First-principles data

formula  symmetry  case  functional  atomic volume [Å³/atom]
Ge2TiO6  I4/mmm  -  MACE-MPA-0 (machine-learned potential)  9.3
MoW2S9  Cmmm  at 1 GPa  PBEsol  26.9